Calculations on BaNdMn2O6 (space group P4/mmm) with r2SCAN+U yield a plasma frequency of 3.55 eV, a rms Fermi velocity of 7.80 ×10⁵ m/s, a resistivity times mean free path of 30.5 ×10⁻¹⁶ Ω m², a lowest plasma frequency of 3.52 eV, a highest plasma frequency of 3.60 eV and a resistivity times mean free path along best axis of 30.3 ×10⁻¹⁶ Ω m².
With r2SCAN shifted to the HSE06 gap, we obtain for Ba1 O8 Pd4 (space group R-3m) a refractive index at long wavelengths of 2.47, an electronic permittivity of 6.10, a refractive index at 589 nm of 2.82, a birefringence at long wavelengths of 0.509, a birefringence at 589 nm of 0.783 and an onset of direct absorption at 1 per μm of 1.42 eV.
Calculations on F8 Hf1 Sn2 (space group C2/m) with r2SCAN+rVV10 shifted to the HSE06 gap yield an onset of direct absorption at 1 per μm of 5.38 eV, a calculated onset above band gap of 0.33 eV, an onset of direct absorption at 10 per μm of 5.39 eV, a direct absorption at 589 nm of 0.00 per μm and an efficiency of an ideal solar cell 0.5 μm thick by direct absorption of 0.0 %.
Calculations on Cu1 F3 (space group Im-3) with r2SCAN shifted to the HSE06 gap yield an onset of direct absorption at 10 per μm of 3.82 eV, a direct absorption at 589 nm of 0.00 per μm and an efficiency of an ideal solar cell 0.5 μm thick by direct absorption of 0.3 %.
With r2SCAN+rVV10, we obtain for S8 Ti3 V1 (space group R-3m) a log moment slope with log volume of 0.45 and a hydrostatic bulk modulus of 31.4 GPa.
With HSE06 hybrid DFT, we obtain for Co1 Li3 Mn1 O5 (space group C2/m) a calculated band gap of 3.72 eV.
With r2SCAN meta-GGA, we obtain for Au2 Si4 Y3 (space group C2/m) (remark: metallic, and in good metals electrons carry most of the heat) a bulk over shear modulus of 1.70, a longitudinal sound speed of 5.21 km/s, a transverse sound speed of 2.99 km/s, a mean sound speed of 3.32 km/s, a Debye temperature of 363 K and a minimum lattice thermal conductivity of 0.84 W/(m K).
Calculations on Fe1 Ga1 V2 (space group Ama2) with r2SCAN meta-GGA yield a log moment slope with log volume of 2.97 and a hydrostatic bulk modulus of 150 GPa.